First-principles data

rearranged form of fluorinated rutile TiO2(110), with terminal F and bridging F, recoil ejection of F from the surface, T = 0 K, cell area A = 1.15 nm², outward recoil ⊥ surface, outermost F bound to 1 surface Ti / r2SCAN molecular dynamics (remark: not checked against measurements; from the kinematics of one elastic head-on hit from behind, so not a sputtering threshold) / minimum He ion energy to give the threshold recoil: 11.1 eV / minimum Ne ion energy to give the threshold recoil: 6.38 eV / minimum Ar ion energy to give the threshold recoil: 7.30 eV / minimum Kr ion energy to give the threshold recoil: 10.6 eV / minimum Xe ion energy to give the threshold recoil: 14.4 eV / minimum electron energy to give the threshold recoil: 52.5 keV